## amorphous InGaZnO4 (cooled at 270 K/ps), In atom (neighbours O at 2.06, 2.09 and 2.19 Å; nearest metal In at 3.02 Å; 2.47 Å from the defect) with the most spin in its sphere at an O vacancy holding one H (charge 0; as H on metal; the missing O was bonded to 2 In and 2 Zn; nearest metals Zn at 1.9 Å, In at 2.0 Å, In at 2.5 Å, Zn at 2.8 Å and In at 3.5 Å)
DFT-r2SCAN results
remark: not checked against measurements; a learned potential made the glass; this method's Ga and In couplings were 30 to 70% too small in two measured radicals; the isotropic part lacks core polarization; this form is never the stable one in HSE06
isotropic hyperfine constant A_iso of ¹¹⁵In: 4487 MHz
weakest principal hyperfine coupling to the indium-115 nucleus: 4384 MHz
intermediate-magnitude principal value of the ¹¹⁵In hyperfine tensor: 4386 MHz
¹¹⁵In hyperfine interaction along the principal axis of strongest coupling: 4690 MHz

## a-In–Ga–Zn–O with cation ratio In:Ga:Zn = 2:3:1, In atom (neighbours O at 2.08, 2.09, 2.10 and 2.18 Å; nearest metal Ga at 2.96 Å; 1.67 Å from the defect) with the most spin in its sphere at an O vacancy holding one H (charge 0; as H on metal; the missing O was bonded to 2 In and 2 Ga; nearest metals In at 1.7 Å, Zn at 1.8 Å, Ga at 2.2 Å, Ga at 3.2 Å and Ga at 3.6 Å)
DFT-r2SCAN results
remark: not checked against measurements; a learned potential made the glass; it may ionize in a larger cell; this method's Ga and In couplings were 30 to 70% too small in two measured radicals; the isotropic part lacks core polarization; this form is never the stable one in HSE06
isotropic hyperfine constant A_iso of ¹¹⁵In: 1650 MHz
weakest principal hyperfine coupling to the indium-115 nucleus: 1578 MHz
intermediate-magnitude principal value of the ¹¹⁵In hyperfine tensor: 1587 MHz
¹¹⁵In hyperfine interaction along the principal axis of strongest coupling: 1785 MHz

## amorphous In-Zn-O with In:Zn = 1:3, In atom (neighbours O at 2.03, 2.09, 2.12, 2.24 and 2.26 Å; nearest metal Zn at 3.01 Å; 3.2 Å from the defect) at interstitial H (charge 0; as H on metal; nearest metals Zn at 1.8 Å, Zn at 2.0 Å, In at 2.3 Å, In at 3.0 Å and Zn at 3.1 Å)
HSE06 on r2SCAN geometries results
remark: a learned potential made the glass; the structure isn't a minimum in HSE06; this method's Ga and In couplings were 30 to 70% too small in two measured radicals; the isotropic part lacks core polarization; this form is never the stable one in HSE06
isotropic hyperfine constant A_iso of ¹¹⁵In: -44.3 MHz
weakest principal hyperfine coupling to the indium-115 nucleus: -43.8 MHz
intermediate-magnitude principal value of the ¹¹⁵In hyperfine tensor: -44.2 MHz
¹¹⁵In hyperfine interaction along the principal axis of strongest coupling: -44.9 MHz

## amorphous In-Zn oxide (In:Zn = 2:1), In atom (neighbours O at 2.12, 2.14, 2.15 and 2.23 Å; nearest metal Zn at 3.12 Å; 2.04 Å from the defect) with the most spin in its sphere at an O vacancy (charge +1; the missing O was bonded to 2 In and 1 Zn; nearest metals Zn at 2.0 Å, In at 2.0 Å, In at 2.0 Å, In at 3.6 Å and Zn at 3.6 Å)
LAK on r2SCAN geometries results
remark: not checked against measurements; a learned potential made the glass; the structure isn't a minimum in HSE06; it may ionize in a larger cell; the isotropic part lacks core polarization; this form is never the stable one in HSE06
isotropic hyperfine constant A_iso of ¹¹⁵In: 4241 MHz
weakest principal hyperfine coupling to the indium-115 nucleus: 4143 MHz
intermediate-magnitude principal value of the ¹¹⁵In hyperfine tensor: 4149 MHz
¹¹⁵In hyperfine interaction along the principal axis of strongest coupling: 4429 MHz